Calculated properties

| crystal | symmetry | case | theory | remark | κ_lat(200 K) [W/m·K] | κ_lat(400 K) [W/m·K] | κ_lat(600 K) [W/m·K] |
|---|---|---|---|---|---|---|---|
| c-BN | - | cobalt-for-boron substitution (CoB), defect conc. 1E20/cm³, zero charge, 2 unpaired e⁻ | r²SCAN + T-matrix and Boltzmann transport | this method missed its lab check; leaves out scattering by the defect's spin or reorientation; rough, as its electronic state depends on the k-points; the force constants are rough | 433 | 257 | 225 |
| wurtzite ZnO | P63mc | Mn on Zn's site, neutral, 5 unpaired electrons, 1e20 defects/cm³, averaged over directions | r²SCAN + T-matrix and Boltzmann transport | this method missed its lab check; leaves out scattering by the defect's spin or reorientation | 76.3 | 32.0 | 19.3 |
| wurtzite GaN | #186 | iron at an interstitial site (Fe_i), charge state +3, 5 unpaired electrons, free-carrier scattering neglected, defect concentration 1 × 10²⁰ cm⁻³, directionally averaged | PBEsol (partly with r²SCAN force constants) + T-matrix and Boltzmann transport | the same calculation in r2SCAN missed its lab check on dopants that give free carriers; the defect's scattering is probably a little low; leaves out scattering by the defect's spin or reorientation | 145 | 73.4 | 52.1 |
| cubic AlSb (aluminum antimonide) | #216 | zirconium-for-aluminum substitution (ZrAl), 1E20 defects/cc, defect charge +1, free-carrier scattering off | PBEsol (partly with r²SCAN force constants) + T-matrix and Boltzmann transport | the same calculation in r2SCAN missed its lab check on dopants that give free carriers; the defect's scattering is probably a little low | 21.5 | 12.8 | 9.14 |
| 3C-SiC | - | nitrogen at an interstitial site (N_i), 1 × 10^20 defects per cm^3, each with charge +1 and 2 unpaired electrons, no phonon scattering by free carriers | PBEsol (partly with r²SCAN force constants) + T-matrix and Boltzmann transport | the same calculation in r2SCAN missed its lab check on dopants that give free carriers; the defect's scattering is probably a little low; leaves out scattering by the defect's spin or reorientation; may not be converged in the phonon mesh; from a small supercell, whose images affect the defect strongly | 308 | 169 | 120 |
| ZnInGaO4 | R3m | Mn on In's site, ordered model, charge +1, 3 unpaired electrons, no free-carrier scattering, 1e20 defects/cm³, averaged over directions | r²SCAN + T-matrix and Boltzmann transport | this method missed its lab check on dopants that give free carriers; the defect's scattering is probably a little low; leaves out scattering by the defect's spin or reorientation; the change in the bonds probably reaches beyond the atoms calculated; the real, disordered material conducts heat much less well | 35.8 | 15.5 | 9.87 |
| rutile SnO2 | #136 | gallium-for-tin substitution (GaSn), +1 charge state, 1 × 10²⁰ defects per cm³, excluding scattering by free carriers, isotropic average | PBEsol (partly with r²SCAN force constants) + T-matrix and Boltzmann transport | the same calculation in r2SCAN missed its lab check on dopants that give free carriers; the defect's scattering is probably a little low | 36.8 | 20.0 | 13.8 |
| monoclinic HfO2 | - | copper at an interstitial site (Cu_i), +1 charge state, 1 × 10²⁰ defects per cm³, excluding scattering by free carriers, isotropic average | r²SCAN + T-matrix and Boltzmann transport | this method missed its lab check on dopants that give free carriers; the defect's scattering is probably a little low; the host's anharmonic force constants fit less well than usual | 17.2 | 8.58 | 5.92 |
| zinc-blende InP | F-43m | interstitial Pt, neutral, 1e20 defects/cm³ | PBEsol (partly with r²SCAN force constants) + T-matrix and Boltzmann transport | the same calculation in r2SCAN missed its lab check; from a small supercell, whose images affect the defect strongly; rough, as an atom is too loosely held to be harmonic | 13.9 | 9.13 | 6.89 |
| cubic BP | - | chromium-for-boron substitution (CrB), 1E20 defects/cc, defect charge -1, free-carrier scattering off | r²SCAN + T-matrix and Boltzmann transport | this method missed its lab check on dopants that give free carriers | 274 | 128 | 90.5 |
| cubic diamond (C) | - | chromium on a lattice site (CrC), q = -1, S = 1/2, n_def = 1 × 10²⁰ cm⁻³, no scattering by free electrons or holes | HSE06 (partly with r²SCAN force constants) + T-matrix and Boltzmann transport | the same calculation in r2SCAN missed its lab check on dopants that give free carriers; leaves out scattering by the defect's spin or reorientation; rough, as its electronic state depends on the k-points | 1120 | 549 | 469 |
| wurtzite BeO | - | gallium-for-beryllium substitution (GaBe), -1 charge state, 1 × 10²⁰ defects per cm³, excluding scattering by free carriers, isotropic average | HSE06 (partly with r²SCAN force constants) + T-matrix and Boltzmann transport | the same calculation in r2SCAN missed its lab check on dopants that give free carriers; the defect's scattering is probably a little low | 134 | 102 | 81.0 |